Calculated properties

When a free-standing 2D crystal of GeSb₂Te₄ is calculated with LAK (remark: doubtful), the CBM depth below vacuum is 4.14 eV. We ran DFT-PBEsol on a sheet of HfSSe (-0.5% biaxial strain in its plane) and found that its CBM depth below vacuum is 5.05 eV. When a free-standing 2D crystal of Ga₆TeSe₂S₃ (uniaxially strained by +0.8% along a shortest lattice vector) is calculated with r²SCAN+D3(BJ) (remark: doubtful), the CBM depth below vacuum is 4.00 eV. We ran DFT-r2SCAN on a free-standing 2D crystal of ordered Hf₀.₅Zr₀.₅S₂ (biaxial in-plane strain ε = +6%) and found that its CBM depth below vacuum is 4.97 eV. We ran DFT-HSE06 on a free-standing 2D crystal of Bi₂SeTe₂ and found that its CBM depth below vacuum is 4.53 eV. When a free-standing 2D crystal of YLuCl₆ is calculated with DFT-r2SCAN, the CBM depth below vacuum is 3.03 eV. When a free-standing 2D crystal of MoSe₂ is calculated with DFT-HSE06, the CBM depth below vacuum is 3.84 eV. When a free-standing 2D crystal of ZrTiSn₂S₈ (biaxial in-plane strain ε = -1.5%) is calculated with DFT-PBE, the CBM depth below vacuum is 6.26 eV. When a free-standing 2D crystal of MoTe₂ (biaxial in-plane strain ε = +4%) is calculated with DFT (LDA), the CBM depth below vacuum is 4.41 eV. We ran DFT-PBEsol on a sheet of Sb2S3 (-0.5% biaxial strain in its plane) and found that its CBM depth below vacuum is 5.09 eV. We ran DFT-PBE on a free-standing 2D crystal of As₄P₃I₃ (biaxial in-plane strain ε = +1%) (remark: doubtful) and found that its CBM depth below vacuum is 5.01 eV. When a free-standing 2D crystal of ordered Cd₀.₅Hg₀.₅Br₂ (uniaxial strain ε_yy = +3.2%, y in-plane and ⊥ shortest lattice vector) is calculated with HSE06@PBE, the CBM depth below vacuum is 4.64 eV.